Computed values

Compound  Space group  System  Functional  Calculated smallest direct gap [eV]  experiment
Zn$_2$SiO$_4$  I-42m, tetragonal  under an applied pressure of 3 GPa  TASK  5.094  Zn2SiO4 (willemite, R-3) at ambient pressure: band gap = 5.4 eV
MgCd$_2$ZnTe$_4$  R3m, rhombohedral  -  HSE06  1.781  -